Calculated properties

When ScCo2Ga3 [Cmcm] is calculated with vdW-DF-cx, the density of states within about 0.4 eV of the Fermi energy is 0.586 states/eV per atom.
When a neutral Cr-site vacancy (V_Cr) (next to 8 Cr) in W-Cr compound WCr3 [P4/mmm] (32-atom supercell) is calculated with r2SCAN (remark: doubtful), the average displacement of first-nearest-neighbor atoms away from the defect site is -0.008 Å and the largest displacement magnitude among host-lattice atoms is 0.021 Å.
When the (001) surface of Mg-Y-Ag compound Mg5YAg6 [P2/m] (14.2 Å slab) is calculated with r²SCAN+D3(BJ)+SOC, the work function Φ is 4.11 eV.
When In substituting for Si (In_Si) in Ge5Si [P31m] (site fraction 1/6) is calculated with LDA (remark: doubtful: it includes the strain energy of another functional's geometry), the ΔE_sub is 0.55 eV.
We ran TM on the calcium tin nitride Ca4Sn2N [I41/amd] (remark: doubtful: it includes the strain energy of another functional's geometry) and found that its formation energy is -0.80 eV/atom.
When Pt3Pd [P63/mmc] is calculated with EAM (force field), the lowest optical-branch frequency at the BZ center (negative for an imaginary mode) is 69.13 cm-1.
When a neutral native Lu interstitial (Lu_i) in lanthanum yttrium lutetium oxide La2YLuO6 [R3] (30-atom supercell, referenced to the pure elements) is calculated with PET-OMat-S (machine-learned potential) (remark: doubtful: the cell, or its vacuum, may be too small for this result), the defect formation enthalpy ΔH_f is 2.89 eV.
We ran PBEsol on the (100) surface of Sc5Co [C2/m] (10.1 Å film) and found that its density of states within about 0.2 eV of the Fermi energy is 1.480 states/eV per atom.
When Ba2O5S [C2] is calculated with PBEsol, the relative permittivity ε_r (electronic contribution, averaged over directions) is 3.598 and the long-wavelength index of refraction (isotropic average) is 1.897.
When the (110) surface of niobium germanide Nb8Ge [Fmmm] (8.3 Å slab) is calculated with HSE06, the work function Φ is 3.83 eV.
We ran SOGGA on 1T-Se2Ti and found that its density of states within about 0.4 eV of the Fermi energy is 0.366 states/eV per atom.
When the (11-20) surface of titanium palladium germanide TiPdGe [P-6m2] (6.4 Å slab) is calculated with r²SCAN+rVV10, the work function Φ is 4.43 eV.
When Ni substituting for Ti in TiBr2I [Cmcm] (1 in 8) is calculated with r²SCAN+rVV10 (remark: doubtful: it includes the strain energy of another functional's geometry), the ΔE_sub is 2.12 eV.
When a neutral Pd antisite on the Sn site (Pd_Sn) (4-fold site) in Ba-Sr-Pd-Sn compound Ba2SrPd4Sn3 [P-4m2] (30-atom supercell) is calculated with HSE06, the density of states within about 0.4 eV of the Fermi energy is 0.446 states/eV per atom.
We ran PBEsol+D3(BJ) on the (100) surface of GaAl4N5 [I-4] (7.0 Å film) and found that its EA is 5.21 eV.
We ran r2SCAN on Al3As4In3P2 [C222] and found that its formation energy is -0.52 eV/atom.